beryllium oxide in P6₃mc, Na interstitial by r²SCAN, against HSE06's band edges => donor ionization energy 1.67 eV, acceptor ionisation energy (EA − EV) 7.88 eV, depth of the defect's deepest level from the nearer band edge 1.67 eV
Ca₅Bi₃ in P6₃/mcm by r²SCAN+rVV10 => modulus of rigidity 27 GPa, E 64 GPa
MgNi₂F₆ in P3̄1m by r²SCAN+U+rVV10 (remark: the magnetic order is undecided) => magnetic moment 0.00 μ_B/atom
Ag₅Au₂In₅(SO₄)₁₂ in P2/m by DFT-HSE06 => cell volume per atom 15.1 Å³/atom
TiPt₆Zn(111) in P4/mmm by DFT-r2SCAN => surface energy per unit area 2.13 J m-2
KSrSiTe₃ in Cmcm by the study of doping limits (r²SCAN, against HSE06's band edges) => n-type doping limit below the CBM 1.02 eV, Fermi-level limit for hole doping, measured upward from the top of the valence band 1.05 eV, minimum of the electron and hole doping limits 1.02 eV
Cs₃TlGa₄Te₈ in P2 by DFT-r2SCAN => magnetic moment 0.00 μ_B/atom
Rb₂Na(101̄0) in P6₃/mmc by r²SCAN+rVV10 => workfunction 2.18 eV
Co₉Ga₈Sb₂(1̄11) in P1̄ by DFT-r2SCAN => surface energy per unit area 1.17 J m-2
KTlBa₅Nb₈O₂₆ in P2 by DFT-r2SCAN => density 5.38 g/cm3, energy relative to the most stable decomposition products 46 meV/atom, cohesive energy Ec 6.35 eV/atom
Pr₆Dy₉H₄O₁₅F₁₁ in Cm, Ca on the Dy site by the study of a defect (r²SCAN, against HSE06's band edges) => dopant E_form (mid-gap Fermi level) 1.00 eV
Pt₂AsTe₃ in C2/m by DFT-r2SCAN => density 9.64 g/cm3, energy relative to the most stable decomposition products 88 meV/atom, cohesive energy Ec 3.89 eV/atom, DOS(EF) 0.27 per eV per atom